| Formula | Symmetry | System | Functional | Average outward breathing displacement of the defect's nearest neighbours [Å] | Displacement d_max of the most displaced host atom [Å] |
|---|---|---|---|---|---|
| Hf3BSe3 | P21/m | neutral boron vacancy defect, 28 atoms/cell | DFT (r2SCAN) | 0.139 | 0.390 |
| SnInAuZr | Pmmm | neutral indium vacancy defect, 32 atoms/cell | DFT (r2SCAN) | -0.080 | 0.317 |
| InZn3Hf2 | Fmmm | neutral hafnium vacancy defect (next to 2 Hf, 2 In and 10 Zn), 36 atoms/cell | DFT (r2SCAN) | 0.000 | 0.247 |
| Cr2MoNbN2 | P4mm | neutral nitrogen vacancy defect (next to 1 Cr, 4 Mo and 1 Nb), 24 atoms/cell | DFT (r2SCAN) | -0.134 | 0.196 |
| Al4RuNbTi2 | Pmmm | neutral titanium-on-aluminum antisite defect (next to 4 Al, 4 Nb and 4 Ti), 32 atoms/cell | DFT (r2SCAN) | 0.009 | 0.087 |
| AgNCO | R-3 | neutral carbon-on-nitrogen antisite defect, 24 atoms/cell | hybrid DFT (HSE06) | 0.041 | 0.206 |
| Zn8S5Se3 | R3m | neutral zinc vacancy defect (site 4 of 8), 48 atoms/cell | DFT (r2SCAN) | 0.004 | 0.120 |
| Cu3Sr2Se2O2 | I4/mmm | neutral strontium vacancy defect, 36 atoms/cell | DFT (r2SCAN) | 0.149 | 0.314 |
| Ga2In2As3Sb | Pmm2 | neutral gallium vacancy defect (next to 4 As), 32 atoms/cell | DFT (r2SCAN) | -0.162 | 0.193 |
| Al3RuNb8C4 | Imm2 | neutral niobium vacancy defect (site 2 of 4), 32 atoms/cell | DFT (r2SCAN) | 0.011 | 0.166 |
| CaYPd6 | P4/mmm | neutral Pd vacancy (next to 2 Ca, 8 Pd and 2 Y), 32-atom cell | DFT (r2SCAN) | -0.017 | 0.138 |
| W5Ti3 | C2/m | neutral tungsten vacancy defect (next to 2 Ti and 6 W), 24 atoms/cell | DFT (r2SCAN) | -0.073 | 0.180 |
| Zr3Hf2N5 | I4/mmm | neutral zirconium vacancy defect (site 1 of 2), 50 atoms/cell | DFT (r2SCAN) | 0.086 | 0.127 |
| Zn4PtBa | Pmma | neutral zinc vacancy defect (site 2 of 3), 24 atoms/cell | DFT (r2SCAN) | 0.064 | 0.403 |
| Pt5S4Se5Te | P3m1 | neutral sulfur-on-platinum antisite defect (site 4 of 5), 45 atoms/cell | r²SCAN+D3(BJ) | 0.066 | 0.081 |
| Ba2F2BrI | P4mm | neutral barium vacancy defect (site 1 of 2), 24 atoms/cell | hybrid DFT (HSE06) | 0.239 | 2.369 |